Simulation summary

Calculations on the reaction Ru(PhEt)(Et-chd) → Ru(PhEt)* + Et-chd (Ru(PhEt)(Et-chd) = (1-ethyl-1,4-cyclohexadiene)(ethylbenzene)ruthenium) at a full inhibitor layer of bis(dimethylamino)dimethylsilane (bound by SiMe2(NMe2)2 + H* → SiC4H12N* + C2H7N; 2.1 per nm²), less one molecule per cell, on amorphous SiO2 with 4.1 OH per nm² (1.45 nm² cell) with r2SCAN+rVV10 (remark: not checked against measurements; from a constrained structure, not a true saddle; one patch of a glass that a learned potential made; the constraint may raise the top; the products lie above the transition state; the reference layer relaxed to a lower form; the slab has a lower form) yield a transition-state energy relative to the separated reactants of 2.21 eV and a ΔE$_{TS}$ = E$_{TS}$(with inhibitor) − E$_{TS}$(without inhibitor), best site on each surface of 1.90 eV. With rev-vdW-DF2//r2SCAN+rVV10, we obtain for the reaction N-H* + MoCl5 → N-MoCl4* + HCl at a full inhibitor layer of butanoic acid (bound by nPrCOOH + NH2* → C4H7O2* + NH3; 4.3 per nm²), less one molecule per cell, on amorphous Si3N4 with 4.3 NH2 and 4.3 NH per nm² (1.16 nm² cell) (remark: not checked against measurements; from a constrained structure, not a true saddle; its edge-sharing tetrahedra may be unusually reactive; one patch of a glass that a learned potential made; the slab has a lower form; the true top may be higher) a transition-state energy relative to the separated reactants of 0.42 eV, an energy barrier with respect to the adsorbed state of 1.26 eV and a ΔE$_{TS}$ = E$_{TS}$(with inhibitor) − E$_{TS}$(without inhibitor), best site on each surface of 1.26 eV. With optB88-vdW//r2SCAN+rVV10, we obtain for the reaction HfCpCl3 → C5H4Cl3Hf* + H* (by C-H scission; HfCpCl3 = trichloro(cyclopentadienyl)hafnium) at a full inhibitor layer of butanethiol (bound by BuSH → C4H9* + S* + ½ H2; 2.7 per nm²) on clean (110) surface of tungsten (1.48 nm² cell) (remark: not checked against measurements; the inhibitors move aside, over an unknown barrier) a transition-state energy relative to the separated reactants of 0.32 eV, an energy barrier with respect to the adsorbed state of 1.23 eV, a ΔE$_{TS}$ = E$_{TS}$(with inhibitor) − E$_{TS}$(without inhibitor), best site on each surface of 2.53 eV and an energy of the adsorbed products relative to the separated reactants of -0.64 eV. With rev-vdW-DF2//r2SCAN+rVV10, we obtain for the reaction Ru(dmpd)2 → C14H21Ru* + H* (by C-H scission; Ru(dmpd)2 = bis(2,4-dimethylpentadienyl)ruthenium) at a full inhibitor layer of (dimethylamino)trimethylsilane (bound by SiMe3(NMe2) → SiC5H14N* + ½ H2; 1.9 per nm²), less one molecule per cell, on clean (0001) surface of ruthenium (1.57 nm² cell) (remark: not checked against measurements; the inhibitors move aside, over an unknown barrier) a transition-state energy relative to the separated reactants of -1.53 eV, an energy barrier with respect to the adsorbed state of 0.06 eV, a ΔE$_{TS}$ = E$_{TS}$(with inhibitor) − E$_{TS}$(without inhibitor), best site on each surface of 1.43 eV and an energy of the adsorbed products relative to the separated reactants of -2.15 eV. With ωB97M-V//r2SCAN+rVV10, we obtain for the reaction O-H* + Hf(NEtMe)4 → O-Hf(NEtMe)3* + HNEtMe (Hf(NEtMe)4 = tetrakis(ethylmethylamido)hafnium) at a full inhibitor layer of trimethoxy(propyl)silane (bound by Si(nPr)(OMe)3 + H* → SiC5H13O2* + CH4O; 2.5 per nm²), less one molecule per cell, on a-HfO$_2$ with an OH site density of 6.7 sites/nm² (1.19 nm² cell) (remark: not checked against measurements; one patch of a glass that a learned potential made) a transition-state energy relative to the separated reactants of 0.16 eV, a ΔE$_{TS}$ = E$_{TS}$(with inhibitor) − E$_{TS}$(without inhibitor), best site on each surface of 2.41 eV, an energy of the adsorbed products relative to the separated reactants of -1.08 eV and a net reaction energy with reactants and products at infinite separation of -0.74 eV.